Computed values

Q: What does r2SCAN+D3(BJ) give for a sheet of AlPSiS (P3m1) (1 layer)?
A: The hole effective mass (harmonic mean over directions) is 2.359 m_0.

Task: estimate the SCAN result for KSnH (Ama2).
Answer: hole effective mass (harmonic mean over directions) 0.433 m_0

Task: estimate the TM result for CaTl2I4 (C2/m).
Answer: hole effective mass (harmonic mean over directions) 0.534 m_0

Task: estimate the LDA+U result for Mn2GeBr6 (C2/m) (remark: doubtful: differences from other cells or methods may come from unequal k-meshes, smearings or other settings).
Answer: hole effective mass (harmonic mean over directions) 1.064 m_0

Q: What does SG4 give for PdTl2Br2Cl4 (I4/mmm)?
A: The hole effective mass (harmonic mean over directions) is 1.077 m_0.

Q: What does r2SCAN give for In5P4Sb (Cm) (remark: doubtful)?
A: The hole effective mass (harmonic mean over directions) is 0.118 m_0.

Q: What does HISS give for Cd2Si2AsP3 (C2)?
A: The hole effective mass (harmonic mean over directions) is 0.283 m_0.

Q: What does LDA give for MgHg2S3 (Imm2)?
A: The hole effective mass (harmonic mean over directions) is 0.167 m_0.

Q: What does MS-B86bl give for ZnCdSn2S2Cl4 (C2/m)?
A: The hole effective mass (harmonic mean over directions) is 1.515 m_0.

Q: What does BLYP give for Na3BrI2 (I4/mmm)?
A: The hole effective mass (harmonic mean over directions) is 0.922 m_0.

Q: What does vdW-DF-C09 give for Sr2Ca2S3O (Imm2)?
A: The hole effective mass (harmonic mean over directions) is 0.759 m_0.

Task: estimate the PBEsol result for InAl2P2As (Cm).
Answer: hole effective mass (harmonic mean over directions) 0.266 m_0, Voigt–Reuss–Hill shear modulus 38.82 GPa, Hill Young's modulus EH 99.38 GPa, Poisson's ratio from the Hill-averaged bulk and shear moduli 0.280 and hardness (Vickers, empirical estimate) 5.862 GPa

Task: estimate the r2SCAN result for MgZnHfO4 (Cm).
Answer: hole effective mass (harmonic mean over directions) 1.160 m_0 and Zn2HfO4–Mg2HfO4 mixing energy (C2/m endmembers as reference) 4.410 meV atom⁻¹

Task: estimate the HSE12 result for SrMnTeO6 (P312).
Answer: hole effective mass (harmonic mean over directions) 3.368 m_0 and largest local spin magnetic moment μ_spin 2.795 μB

Task: estimate the LDA result for an atomically thin sheet of Al2Se5 (C2/m) (4 layers).
Answer: hole effective mass (harmonic mean over directions) 0.639 m_0

Q: What does PBEsol give for Rb2PdCl3I (Amm2) (remark: doubtful)?
A: The hole effective mass (harmonic mean over directions) is 1.902 m_0.